Calculated properties

tetragonal SnIr2LaGe [P4/nmm, #129], indium substitutional on germanium, 1 in 8 / r2SCAN+SOC (remark: doubtful: it includes the strain energy of another functional's geometry) / substitution energy E_sub 0.81 eV
rhombohedral ZrScN2 [R-3m, #166], carbon substitutional on nitrogen, 1 in 14 / r2SCAN / substitution energy E_sub 2.02 eV
tetragonal AlPt3 [P4/mbm, #127], rhodium substitutional on aluminum, 1 in 8 / r2SCAN / substitution energy E_sub 4.07 eV
orthorhombic Ni4PdCo3 [Pmm2, #25], manganese substitutional on cobalt (next to 6 Co, 2 Ni and 4 Pd), 1 in 12 / r2SCAN / substitution energy E_sub -0.53 eV
orthorhombic VMoW2Se8 [Pmm2, #25], antimony substitutional on tungsten (site 2 of 2), 1 in 4 / PET-MAD-S 1.6 (machine-learned potential) (remark: doubtful: it includes the strain energy of another functional's geometry) / substitution energy E_sub 4.12 eV
cubic VCsCl6 [F-43m, #216], molybdenum substitutional on vanadium, 1 in 4 / PET-OMat-S (machine-learned potential) / substitution energy E_sub 0.65 eV
hexagonal SnSSe [P63mc, #186], indium substitutional on tin, 1 in 8 / HSE06+D3(BJ) (remark: doubtful: it includes the strain energy of another functional's geometry) / substitution energy E_sub 0.74 eV
monoclinic Zn2SiO5 [Cm, #8], copper substitutional on zinc, 1 in 8 / HSE06 / substitution energy E_sub 2.19 eV